DFT results

[DFT-r2SCAN] Bi2In2Au3 (001) surface [C2/m, No. 12], 17.2 Å thick: density of states within about 0.2 eV of the Fermi energy = 0.344 states/eV per atom